α-cristobalite SiO2(101) with 4.9 single silanols per nm², band of the rock of CH3 bonded to N (mixed with the antisymmetric deformation of CH3 bonded to N; Si-N stretch of N bonded to two C and Si; the highest in wavenumber of 4 such; one mode per cell) at the reacting site after the step O-SiMe3* + SiH(NMe2)3 → O-SiH(NMe2)2* + SiMe3(NMe2) (earlier: SiMe3(NMe2) binds at O-H and loses NMe2 as HNMe2), 1.6 nm² cell by r²SCAN+rVV10 (remark: not checked against measurements; the product may have lower forms) -> IR intensity per cell from the dynamic dipole normal to the surface 9.0 km/mol
Si(100)-(2×1), with one H on each dimer atom, band of the antisymmetric deformation of CH3 bonded to O (mixed with the antisymmetric deformation of CH3 bonded to C; umbrella of CH3 bonded to O; 2 modes per cell) at the reacting site after the step Si-H* + Hf(MeCp)2Me(OMe) → Si-Hf(MeCp)2(OMe)* + CH4, 1.2 nm² cell by DFT (PBEsol) (remark: not checked against measurements; the product may have lower forms) -> IR intensity per cell from the dynamic dipole normal to the surface 0.1 km/mol